[PBEsol] magnesium yttrium chromium sulfide Mg₂Y₃CrS₈ (R-3m), neutral vacant sulfur site (next to 1 Mg and 3 Y), vs. pure elements, 28 atoms/cell: defect formation energy = 4.04 eV